DFT results

WF$_6$ on α-cristobalite SiO$_2$(101) with 2.4 trimethylsiloxy and 2.4 OH groups per nm², coverage 0.61 per nm², intact by r2SCAN+rVV10 (remark: one of several forms of this termination) -> deformation energy of the surface 0.10 eV, deformation energy of the adsorbate 0.01 eV, interaction energy of the deformed adsorbate and surface -0.48 eV, nonlocal dispersion contribution to the adsorption energy -0.38 eV
GeF4 adsorbed on hydroxylated α-Al2O3(0001), with 15.3 bridging OH per nm², coverage 0.73 per nm², intact by r2SCAN+rVV10 -> deformation energy of the surface 1.02 eV, deformation energy of the adsorbate 2.57 eV, interaction energy of the deformed adsorbate and surface -5.07 eV, nonlocal dispersion contribution to the adsorption energy -0.31 eV, change in zero-point vibrational energy on adsorption 0.03 eV, highest-frequency harmonic mode of the adsorbate 709 cm⁻¹
(benzene)(1,3-cyclohexadiene)ruthenium adsorbed on Si(100)-(2×1), with one H on each dimer atom, coverage 0.85 per nm², intact by r2SCAN+rVV10 -> deformation energy of the surface 0.00 eV, deformation energy of the adsorbate 0.01 eV, interaction energy of the deformed adsorbate and surface -0.57 eV, nonlocal dispersion contribution to the adsorption energy -0.45 eV
SF6 adsorbed on TiN(111), with a full layer of O in the places of the next N, coverage 1.08 per nm², intact by r2SCAN+rVV10 (remark: an idealized termination; at best metastable, as a reacted form is lower in r2SCAN+rVV10) -> deformation energy of the surface 0.00 eV, deformation energy of the adsorbate 0.00 eV, interaction energy of the deformed adsorbate and surface -0.27 eV, nonlocal dispersion contribution to the adsorption energy -0.22 eV
HF adsorbed on Ge(100)-(2×1), with one SH and one H on each dimer, and every SH on the same side of the row, coverage 0.78 per nm², intact by r2SCAN+rVV10 -> deformation energy of the surface 0.05 eV, deformation energy of the adsorbate 0.05 eV, interaction energy of the deformed adsorbate and surface -0.65 eV, nonlocal dispersion contribution to the adsorption energy -0.10 eV, change in zero-point vibrational energy on adsorption 0.06 eV, highest-frequency harmonic mode of the adsorbate 3172 cm⁻¹
HBr adsorbate on a bare m-HfO$_2$($\bar{1}$11) slab, coverage 0.76 per nm², intact by r2SCAN+rVV10 (remark: at best metastable, as a reacted form is lower in r2SCAN+rVV10) -> deformation energy of the surface 0.04 eV, deformation energy of the adsorbate 0.00 eV, interaction energy of the deformed adsorbate and surface -0.54 eV, nonlocal dispersion contribution to the adsorption energy -0.17 eV, change in zero-point vibrational energy on adsorption 0.04 eV, highest-frequency harmonic mode of the adsorbate 2593 cm⁻¹
SiHMe3 adsorbed on amorphous Si3N4 with 4.3 NH2 and 4.3 NH per nm², coverage 0.86 per nm², intact by r2SCAN+rVV10 (remark: one small patch, and a learned potential made the glass; the surface is metastable, as it has a lower form; at best metastable, as a reacted form is lower in r2SCAN+rVV10) -> deformation energy of the surface 0.01 eV, deformation energy of the adsorbate 0.01 eV, interaction energy of the deformed adsorbate and surface -0.48 eV, nonlocal dispersion contribution to the adsorption energy -0.31 eV
Al(NMe2)3 adsorbed on hydroxylated monoclinic ZrO2(-111), with 4.5 bridging OH per nm², coverage 0.75 per nm², intact by r2SCAN+rVV10 (remark: a bond of the surface opens) -> deformation energy of the surface 1.19 eV, deformation energy of the adsorbate 2.97 eV, interaction energy of the deformed adsorbate and surface -7.58 eV, nonlocal dispersion contribution to the adsorption energy -0.81 eV
SiMe2(NMe2)2 adsorbed on bare anatase TiO2(101), coverage 0.86 per nm², intact by r2SCAN+rVV10 -> deformation energy of the surface 0.53 eV, deformation energy of the adsorbate 0.80 eV, interaction energy of the deformed adsorbate and surface -2.89 eV, nonlocal dispersion contribution to the adsorption energy -0.74 eV
AlMe2Cl adsorbed on 4H-SiC(0001), with one OH on each top Si atom, coverage 1.02 per nm², intact by r2SCAN+rVV10 (remark: an idealized termination) -> deformation energy of the surface 0.47 eV, deformation energy of the adsorbate 0.56 eV, interaction energy of the deformed adsorbate and surface -2.06 eV, nonlocal dispersion contribution to the adsorption energy -0.37 eV
Hf(NEtMe)4 adsorbed on W(110), with half a layer of O in threefold hollows (2×1), coverage 0.59 per nm², intact by r2SCAN+rVV10 (remark: partly dissociated, with a bond stretched by over 18%; at best metastable, as a reacted form is lower in r2SCAN+rVV10) -> deformation energy of the surface 0.81 eV, deformation energy of the adsorbate 3.14 eV, interaction energy of the deformed adsorbate and surface -6.57 eV, nonlocal dispersion contribution to the adsorption energy -1.62 eV
RuO$_4$ on Ru(0001) bearing a (2×2) quarter layer of O at hcp sites, coverage 0.99 per nm², intact by r2SCAN+rVV10 (remark: partly dissociated, with a bond stretched by over 18%; at best metastable, as a reacted form is lower in r2SCAN+rVV10) -> deformation energy of the surface 0.37 eV, deformation energy of the adsorbate 5.26 eV, interaction energy of the deformed adsorbate and surface -9.40 eV, nonlocal dispersion contribution to the adsorption energy -0.60 eV, change in zero-point vibrational energy on adsorption -0.02 eV, highest-frequency harmonic mode of the adsorbate 981 cm⁻¹
GaEt3 adsorbed on hydroxylated wurtzite ZnO(10-10), with 3.0 terminal OH, 3.0 bridging OH and 3.0 H2O per nm², coverage 0.75 per nm², intact by r2SCAN+rVV10 -> deformation energy of the surface 0.44 eV, deformation energy of the adsorbate 0.35 eV, interaction energy of the deformed adsorbate and surface -2.04 eV, nonlocal dispersion contribution to the adsorption energy -0.56 eV
In(NMe2)3 adsorbed on bare Cu(111), coverage 0.67 per nm², intact by r2SCAN+rVV10 -> deformation energy of the surface 0.75 eV, deformation energy of the adsorbate 1.05 eV, interaction energy of the deformed adsorbate and surface -4.94 eV, nonlocal dispersion contribution to the adsorption energy -1.03 eV
H2S adsorbed on bare In0.5Ga0.5As(110), coverage 0.69 per nm², intact by r2SCAN+rVV10 (remark: the alloy is an ordered stand-in) -> deformation energy of the surface 0.15 eV, deformation energy of the adsorbate 0.02 eV, interaction energy of the deformed adsorbate and surface -0.99 eV, nonlocal dispersion contribution to the adsorption energy -0.16 eV, change in zero-point vibrational energy on adsorption 0.06 eV, highest-frequency harmonic mode of the adsorbate 2457 cm⁻¹
AsH$_3$ adsorbed on Si$_{0.5}$Ge$_{0.5}$(100) with OH on the Si and H on the Ge of each dimer, on alternate sides of the row, coverage 0.82 per nm², intact by r2SCAN+rVV10 (remark: one random arrangement of the alloy) -> deformation energy of the surface 0.02 eV, deformation energy of the adsorbate 0.00 eV, interaction energy of the deformed adsorbate and surface -0.29 eV, nonlocal dispersion contribution to the adsorption energy -0.15 eV, change in zero-point vibrational energy on adsorption 0.04 eV, highest-frequency harmonic mode of the adsorbate 2189 cm⁻¹